## single Br_Si defect 0.6 Å beneath the Si-terminated (111) surface of C54-TiSi₂, lattice parameters a < b < c, Br moves off the lattice site on relaxation
BEEF-vdW on rescaled rev-vdW-DF2 geometries results
remark: the same calculation in rev-vdW-DF2 missed its lab check on pure metals; the clean surface is partly reconstructed
substitutional formation energy E_f (μ_Br from gaseous HBr minus 1/2 H₂, μ_Si from bulk solid Si): -0.66 eV
segregation energy E_seg with respect to the same type of site at a depth of 4.4 Å (negative if this site is favoured): -3.22 eV

## Ni substituting for one Ta atom at a depth of 3.3 Å in Si-terminated TaSi₂(101̄2)
rev-vdW-DF2 results
remark: this method missed its lab check on pure metals
substitution energy E_sub (Ni from FM bulk Ni, Ta to bulk Ta): 1.70 eV
segregation energy E_seg with respect to the same type of site at a depth of 4.2 Å (negative if this site is favoured): -0.65 eV

## Cu(100) with one Cu atom 3.6 Å below the surface replaced by Ga
r2SCAN+rVV10 on rescaled rev-vdW-DF2 geometries results
remark: the same calculation in rev-vdW-DF2 missed its lab check on pure metals
energy change on replacing one copper atom with gallium drawn from gaseous GaH₃ less 3/2 H₂, the removed atom going to solid copper: -1.97 eV
segregation energy E_seg with respect to the same type of site at a depth of 5.4 Å (negative if this site is favoured): 0.02 eV

## P substituting for one Ir atom at a depth of 0.6 Å in Si-terminated IrSi(011), lattice constants ordered b < a < c, phosphorus displaced from the site upon relaxation
rev-vdW-DF2 results
remark: this method missed its lab check on pure metals
energy change on replacing one iridium atom with phosphorus drawn from gaseous PH₃ less 3/2 H₂, the removed atom going to solid iridium: 0.48 eV

## one Mo atom in Ru(101̄1) (substitutional site, top surface layer)
rev-vdW-DF2 results
remark: this method missed its lab check on pure metals
reaction energy ΔE for host + Mo(s) → Mo-substituted host + Ru(s): -0.18 eV
segregation energy E_seg with respect to the same type of site at a depth of 4.4 Å (negative if this site is favoured): 0.10 eV

## Al/Rh-terminated RhAl(110) with one Al atom 4.3 Å below the surface replaced by Si
RPBE on rescaled rev-vdW-DF2 geometries results
remark: the same calculation in rev-vdW-DF2 missed its lab check on pure metals
reaction energy ΔE for host + Si(s) → Si-substituted host + Al(s): 0.74 eV

## one S atom replacing one Si atom 2.5 Å under the Si-terminated (112) face of MoSi₂ in its tetragonal form
rev-vdW-DF2 results
remark: this method missed its lab check on pure metals
energy to replace one silicon atom with sulfur, using gaseous H₂S minus H₂ as the source and solid silicon as the sink: 0.62 eV
segregation energy E_seg with respect to the same type of site at a depth of 4.4 Å (negative if this site is favoured): -0.09 eV

## substitutional Ge at a top-layer Si site of the Si-terminated NbSi₂(101̄2) surface
RPBE on rescaled rev-vdW-DF2 geometries results
remark: the same calculation in rev-vdW-DF2 missed its lab check on pure metals
reaction energy ΔE for host + Ge(s) → Ge-substituted host + Si(s): -0.15 eV
segregation energy E_seg with respect to the same type of site at a depth of 4.1 Å (negative if this site is favoured): -0.61 eV

## Nb(110) with one Nb atom 2.2 Å below the surface replaced by Mo
rev-vdW-DF2 results
remark: this method missed its lab check on pure metals
reaction energy ΔE for host + Mo(s) → Mo-substituted host + Nb(s): -0.19 eV
segregation energy E_seg with respect to the same type of site at a depth of 4.6 Å (negative if this site is favoured): 0.08 eV

## C substituting for one Mo atom at a depth of 4.1 Å in Si-terminated Mo₃Si(110), C displaced from the lattice site after relaxation
RPBE on rescaled rev-vdW-DF2 geometries results
remark: the same calculation in rev-vdW-DF2 missed its lab check on pure metals
ΔE_sub for C replacing Mo, with μ(C) = E(CH₄, gas) − 2 E(H₂, gas) and μ(Mo) = E(solid Mo) per atom: 4.47 eV

## stepped Rh(211) slab with one Br-for-Rh substitution in its topmost atomic plane, Br displaced from the lattice site after relaxation
r2SCAN+rVV10 on rescaled rev-vdW-DF2 geometries results
remark: the same calculation in rev-vdW-DF2 missed its lab check on pure metals; the slab may have a lower magnetic state
substitutional formation energy E_f (μ_Br from gaseous HBr minus 1/2 H₂, μ_Rh from bulk solid Rh): -1.72 eV
segregation energy E_seg with respect to the same type of site at a depth of 4.5 Å (negative if this site is favoured): -5.22 eV

## Pt substituting for one Ni atom at a depth of 0.7 Å in Si-terminated NiSi₂(111)
r2SCAN+rVV10 on rescaled rev-vdW-DF2 geometries results
remark: the same calculation in rev-vdW-DF2 missed its lab check on pure metals
substitution energy of Pt for Ni relative to solid Pt and ferromagnetic bulk Ni: -0.11 eV
segregation energy E_seg with respect to the same type of site at a depth of 3.8 Å (negative if this site is favoured): -0.15 eV

## Pt(111) with one Pt atom 4.6 Å below the surface replaced by Mg
r2SCAN+rVV10 on rescaled rev-vdW-DF2 geometries results
remark: the same calculation in rev-vdW-DF2 missed its lab check on pure metals
reaction energy ΔE for host + Mg(s) → Mg-substituted host + Pt(s): -2.68 eV

## Ti in place of one Si atom 1.5 Å below the Si-terminated CoSi2(111) surface
r2SCAN+rVV10 on rescaled rev-vdW-DF2 geometries results
remark: the same calculation in rev-vdW-DF2 missed its lab check on pure metals; the thin clean slab is slightly more stable with its upper planes slid
reaction energy ΔE for host + Ti(s) → Ti-substituted host + Si(s): -0.15 eV
segregation energy E_seg with respect to the same type of site at a depth of 6.1 Å (negative if this site is favoured): -0.11 eV

## one As atom in Al(111) (substitutional site, top surface layer)
RPBE on rescaled rev-vdW-DF2 geometries results
remark: the same calculation in rev-vdW-DF2 missed its lab check on pure metals
energy change on replacing one aluminum atom with arsenic drawn from gaseous AsH₃ less 3/2 H₂, the removed atom going to solid aluminum: -0.37 eV
segregation energy E_seg with respect to the same type of site at a depth of 4.7 Å (negative if this site is favoured): -0.52 eV

## antisite Al (Ti site, 4.0 Å deep) in Al-terminated Al₃Ti(110)
r2SCAN+rVV10 on rescaled rev-vdW-DF2 geometries results
remark: the same calculation in rev-vdW-DF2 missed its lab check on pure metals
reaction energy ΔE for host + Al(s) → Al-substituted host + Ti(s): 1.84 eV

## Ag in place of one Pd atom in the top plane of the Pd(111) surface
rev-vdW-DF2 results
remark: this method missed its lab check on pure metals
reaction energy ΔE for host + Ag(s) → Ag-substituted host + Pd(s): -0.33 eV
segregation energy E_seg with respect to the same type of site at a depth of 4.5 Å (negative if this site is favoured): -0.31 eV

## Ni/Si-terminated NiSi(111) with one Ni atom 4.0 Å below the surface replaced by Zn, c > a > b cell setting
r2SCAN+rVV10 on rescaled rev-vdW-DF2 geometries results
remark: the same calculation in rev-vdW-DF2 missed its lab check on pure metals
substitution energy of Zn for Ni relative to solid Zn and ferromagnetic bulk Ni: 2.09 eV

## one Ge atom replacing one Si atom 2.5 Å under the Si-terminated (112) face of WSi₂ in its tetragonal form
BEEF-vdW on rescaled rev-vdW-DF2 geometries results
remark: the same calculation in rev-vdW-DF2 missed its lab check on pure metals
reaction energy ΔE for host + Ge(s) → Ge-substituted host + Si(s): 0.89 eV
segregation energy E_seg with respect to the same type of site at a depth of 4.4 Å (negative if this site is favoured): 0.13 eV

## Zn in place of one Mo atom in the top plane of the Mo(111) surface
rev-vdW-DF2 results
remark: this method missed its lab check on pure metals
reaction energy ΔE for host + Zn(s) → Zn-substituted host + Mo(s): -0.85 eV
segregation energy E_seg with respect to the same type of site at a depth of 5.2 Å (negative if this site is favoured): -1.78 eV

## substitutional B on the Rh site 0.5 Å below the Si-terminated (011) surface of MnP-type RhSi, lattice constants ordered b < a < c, boron displaced from the site upon relaxation
RPBE on rescaled rev-vdW-DF2 geometries results
remark: the same calculation in rev-vdW-DF2 missed its lab check on pure metals
energy change on replacing one rhodium atom with boron drawn from gaseous BH₃ less 3/2 H₂, the removed atom going to solid rhodium: 2.13 eV
segregation energy E_seg with respect to the same type of site at a depth of 3.3 Å (negative if this site is favoured): -0.49 eV

## CsCl-type RuSi(110) slab with one Cl-for-Si substitution 2.1 Å below its Ru/Si-terminated surface
RPBE on rescaled rev-vdW-DF2 geometries results
remark: the same calculation in rev-vdW-DF2 missed its lab check on pure metals
substitutional formation energy E_f (μ_Cl from gaseous HCl minus 1/2 H₂, μ_Si from bulk solid Si): 5.05 eV
segregation energy E_seg with respect to the same type of site at a depth of 4.2 Å (negative if this site is favoured): -0.37 eV

## Mo_Ta substitutional defect in amorphous TaB₂, average over sites
RPBE on r2SCAN geometries results
remark: not checked against measurements; a learned potential made the glass
E_f of the substitutional defect relative to bulk Mo and bulk Ta: 0.66 eV

## Si/Ti-terminated Ti₅Si₃(0001) with one Si atom 5.1 Å below the surface replaced by N
BEEF-vdW on rescaled rev-vdW-DF2 geometries results
remark: the same calculation in rev-vdW-DF2 missed its lab check on pure metals
energy change on replacing one silicon atom with nitrogen drawn from gaseous NH₃ less 3/2 H₂, the removed atom going to solid silicon: 1.96 eV